At the HSE level, the (001) surface of Pd8Cu2In in C2/m (11.8 Å film) (remark: doubtful: it includes the strain energy of another functional's geometry) shows a surface energy of 1.56 J/m². According to HSE, neutral V_F in PbBiO2F in P21/m (30-atom cell) (remark: doubtful: a missing or small moment may come from starting with too little spin, or none) has a theoretical widest gap near the Fermi level of 2.621 eV, a theoretical gap between filled and empty levels of 0.000 eV, a net spin moment of the cell of 0.000 μB and a largest spin moment on one atom of 0.000 μB. At the GAM level, a (001)-cut slab of Zr-Ag-Al compound ZrAgAl (about 11 Å thick (on the ordered crystal's own axes)) shows a density of states within about 0.2 eV of the Fermi level of 0.654 states/eV per atom. At the HSEsol level, Cd_Mg in Mg2Cu3Ge (magnesium copper germanide) in P63/mmc (1 in 12) shows a density of states within about 0.4 eV of the Fermi level of 0.164 states/eV per atom.